bare 4H-SiC (112̄0) slab, etch step XeF2(g) → F (on 1 Si) + XeF (on 1 C) (XeF2 breaking its Xe-F bond), 1.07 nm² surface cell / r2SCAN+rVV10 / zero-point correction to the reaction energy (from the separated reactants to the product): 0.04 eV
polar Pca2₁ Hf₀.₅Zr₀.₅O₂ containing Pr on 6.25% of cation sites together with compensating O-site vacancies on 1.56% of O sites, unstressed, a single quasi-random Hf₁₅Zr₁₅Pr₂O₆₃ supercell, uniform P reversal in which polar and spacer layers trade places / HSE06 on r2SCAN+rVV10 geometries (remark: not checked against measurements; the saddle didn't fully converge; the band's highest image may be no saddle; may be too low, as this method's own top may lie elsewhere; another path to the same state is lower) / switching barrier: 49.7 meV per formula unit
In-Zn-O in the amorphous phase (In:Zn at. ratio 1:2), Zn atom (bonded to 4 O; 3.60 Å from the defect) at interstitial H (charge -1; as H on metal; nearest metals Zn at 1.8 Å, In at 2.0 Å, In at 2.1 Å, Zn at 2.9 Å and Zn at 2.9 Å) / r²SCAN (remark: such values missed their lab check; a learned potential made the glass; usually not the lowest form at this charge; includes a lasting rearrangement of the glass) / quadrupole coupling C_Q of ⁶⁷Zn: 28.1 MHz / field-gradient asymmetry η: 0.66
Ga on As's site near the interface of HfO2 on GaAs(110), 5.2 Å into the GaAs from interface 1, the upper (110) face of GaAs against HfO2, at a site bonded to 4 Ga / HSE (remark: one site in one model; this method missed its lab check) / isotropic Ga-69 hyperfine coupling of the atom with the most spin (charge state -1): -35.5 MHz
CH₃C(N)NCH₂O* + O* → CH₃C(N)NCHO* + OH* step on the (111) surface of Cu / RPBE//rev-vdW-DF2 / activation barrier from the separately adsorbed reactants: 0.88 eV
P substituted at the Ta position in non-crystalline Ni₅₀Ta₅₀, averaged over sites / PBEsol on r2SCAN geometries (remark: not checked against measurements; a learned potential made the glass; only 1 site gave a value; sites were chosen for an easy hop of the host's atom) / binding energy to a neighbouring Ta vacancy (positive if they attract): -0.02 eV
amorphous In-Ga-Zn oxide (In:Ga:Zn = 3:1:1), O atom (bonded to 3 In; 3.78 Å from the defect) at interstitial H (charge -1; as H on metal; nearest metals In at 1.8 Å, In at 2.3 Å, In at 2.7 Å, In at 3.0 Å and Ga at 3.2 Å) / LAK on r2SCAN geometries (remark: such values missed their lab check; a learned potential made the glass; usually not the lowest form at this charge) / quadrupole coupling C_Q of ¹⁷O: 5.22 MHz
m-O₂Zr, complex of aluminum on the zirconium site and carbon on the oxygen site, charge +2, spin 1/2, on the O site with 3 Zr at a mean 2.09 Å, about C1 symmetry, nucleus: O with 1 C at 1.34 Å and 2 Zr at 2.10 to 2.36 Å, 1.34 Å from the atom with the most spin / HSE / isotropic ¹⁷O hyperfine coupling a: -10.3 MHz / axial ¹⁷O hyperfine coupling b (A∥ = a + 2b): -18.6 MHz / quadrupole coupling eQVzz/h of ¹⁷O: -6.96 MHz / field-gradient asymmetry η: 0.59 / net spin on the atom (in its Voronoi cell): 0.110 electrons / net s spin on the atom (in its PAW sphere): 0.002 electrons
gas-phase dissociation MoCp(NH2)2 → MoCp(NH2) + NH2 / CCSD(T)//ωB97X-D3(BJ) (remark: not checked against measurements; a ground state's spin is unsure) / bond dissociation energy at 0 K: 3.14 eV
amorphous SiO₂ slab bearing 4.1 OH per square nanometer of surface, band of the C-C stretch of CH2 bonded to C and Si (mixed with the C-C stretch of CH3 bonded to C; rock of CH3 bonded to C; one mode per cell) at the reacting site after the step O-H* + Si(nPr)(OMe)3 → O-Si(nPr)(OMe)2* + MeOH, cell area 1.5 nm² / r2SCAN+rVV10 (remark: one small patch, and a learned potential made the glass; the product may have lower forms) / mean length of the stretching bonds: 1.536 Å / Cartesian force constant between the bond's two atoms (along the bond): 16.5 eV/Å² / share of the named motion in the band: 35 %
A-type La₂O₃, nickel on the lanthanum site, charge -1, spin 1, about C3v symmetry, nucleus: La with 7 O at 2.35 to 2.82 Å, 5.38 Å from the atom with the most spin / DD-PBE0 on HSE06 geometries / net spin on the atom (in its Voronoi cell): 0.002 electrons
the aqueous cleavage of the Si-Ge bond of Si(OH)-Ge at a corner of a ten-atom cage cut from silicon and capped with H, as on a (111) face, with Si elsewhere (a cluster model of SiGe) by F⁻, 3 further explicit waters, etchant at 1 mol/L, associative path / ωB97M-V/C-PCM//B3LYP-D4 (remark: this method missed its lab check; the change with temperature is unreliable; ωB97M-V's barriers for Ge and SiGe are far above those from measured etch rates) / log10 of the Eyring rate per bond in s⁻¹ (80 °C, 1 mol/L of etchant): 4.4